DFT results

Compound; Symmetry; System; Theory; Result
W5Si3; C2/c; -; AM05; density of states within about 0.4 eV of the Fermi energy 0.597 states/eV per atom
PbAt2; P63mc; sheet, 2 layers; SCAN; CBM depth below vacuum 3.95 eV